Calculated properties

According to one-shot HSE06 on r2SCAN+rVV10 orbitals and geometries, a substrate-free HfO₂ film 6 cation layers thick, cut parallel to the (100) plane of the non-polar Pbcn crystal (+3% biaxially strained bare slab, indexed to a 4.9 × 5.7 × 5.2 Å cell) (remark: not checked against measurements; the k-mesh can miss a band edge) has a two-surface average ionization energy (IE) of 8.62 eV, an average electron affinity (EA) of the top and bottom surfaces of 2.69 eV and a theoretical bandgap energy (counting any surface states) of 5.9 eV. According to r2SCAN+rVV10, a free-standing (111) film of 3 cation layers cut from polar orthorhombic (Pca21) Hf0.5Zr0.5O2 (polar axis c, Hf and Zr in alternate planes, with 4 H2O taken up on each face per 45 Å² cell) (remark: the same calculation in HSE06 missed its lab check; some molecules are loosely bound and turn easily; sensitive to the arrangement of H; the k-mesh can miss a band edge) has a bulk-referenced IP on the positive side of the polarization of 5.52 eV and an E_vac − E_VBM(bulk) at the negative polar surface of 7.90 eV. According to HSE06 on r2SCAN+rVV10 geometries, an unsupported (-101) nanosheet comprising 6 cationic layers of m-ZrO₂ (P21/c) (adsorbate-free) (remark: not checked against measurements; the k-mesh can miss a band edge) has a two-surface average ionization energy (IE) of 7.45 eV, an average electron affinity (EA) of the top and bottom surfaces of 1.94 eV and a theoretical bandgap energy (counting any surface states) of 5.5 eV.